First-principles data

Crystal; Space group; System; Theory; Remark; Activation energy for Ta-vacancy-mediated diffusion at equilibrium under Ta-rich conditions, referenced to the most stable site [eV]; Equilibrium activation energy Q for diffusion via Ta vacancies in the N-rich limit, measured from its lowest-energy site [eV]
tantalum(III) nitride (TaN); P-62m; solute Zn atoms, element-rich limits at μi = μi(pure element) or where a vacancy formation energy reaches zero, other compounds neglected; RPBE on r2SCAN geometries; "the same calculation in r2SCAN missed its lab check; may not be converged with the cell's size; this route is in doubt"; 5.98; 4.02
tantalum heminitride (Ta2N); P-31m; solute Os atoms, element-rich limits at μi = μi(pure element) or where a vacancy formation energy reaches zero, other compounds neglected; optB86b-vdW on r2SCAN geometries; the same calculation in r2SCAN missed its lab check; 5.41; 3.86